DFT results

With r2SCAN meta-GGA, we obtain for LiLaO2 [R-3m] (remark: without LO-TO splitting) a highest-frequency Γ mode without LO–TO splitting of 782 cm-1.
Calculations on Pb₄CdSTe₄ [R-3m] with r2SCAN meta-GGA yield an average volume per atom of 31.7 Å³/atom.
Calculations on CsKAuBi [Ama2] with r2SCAN meta-GGA yield an average volume per atom of 40.6 Å³/atom.
With SevenNet-0 (machine-learned potential), we obtain for La2YCuO6 [P2/m] (remark: doubtful: the cell and its end members may not have kept one structure) a ΔE_mix vs. P2/m La₃CuO₆ and P2/m Y₃CuO₆ of 36.98 meV per atom.
Calculations on Hf6TeSe3 [Amm2] with r2SCAN+D3(BJ) yield a ρ of 10.76 g/cm^3, an average nearest-neighbor distance of 2.757 Å, an a of 5.046 Å, a cell length b of 5.045 Å, a c lattice constant of 17.40 Å and an avg. distance from Te to its 5 NNs of 2.926 Å.
Calculations on NiCu intermetallic [Pm-3m] with AM05 yield an electronic DOS in a window of about ±0.2 eV centered on the Fermi energy of 1.570 states/eV per atom, a mean magnitude of the group velocity on the Fermi surface of 1.898 10⁵ m/s, a degree of spin polarisation around EF of -49.50 % and a largest local spin magnetic moment μ_spin of 0.206 μB.
With GGA-PBEsol, we obtain for the lithium zinc scandium selenide LiZn₂ScSe₄ [I-42m] (at 1.5 GPa) a lowest ω_opt(Γ) (< 0 if imaginary) of 57.97 cm-1, an ε∞ (isotropic average) of 6.491, a n∞ (orientational average) of 2.548 and a Δn (ne − no) of 0.074.
With DFT-LDA, we obtain for the iron aluminum gallium germanide Fe₆AlGaGe₄ [Immm] (remark: doubtful: it includes the strain energy of another functional's geometry) a formation enthalpy of -0.24 eV/atom.